Computed values

Nb5Mo3 (space group P4/mmm, tetragonal), P = 1.5 GPa by HSE12s -> volume 17 Å³/atom
CaAgRhH6 (space group F-43m, cubic), under uniaxial strain of +1.5% in the [001] direction by DD-r²SCANH -> theoretical band gap 3.9 eV
LaZnAl (space group P4/nmm, tetragonal) by revTPSS -> volume 22 Å³/atom
NbMoSi4C6 (space group Pmm2) by DFT-PBEsol -> volume 11 Å³/atom